Simulation summary

BEEF-vdW predicts that Hf2N3NbZr [R3m] has a density of states within about 0.2 eV of the Fermi energy of 0.486 states/eV per atom. revTPSS predicts that Al16Pd7W [Fmmm] (dopants on nearby sites) (remark: doubtful: it includes the strain energy of another functional's geometry) has an E_int of the pair (< 0 for attraction) of -0.581 eV.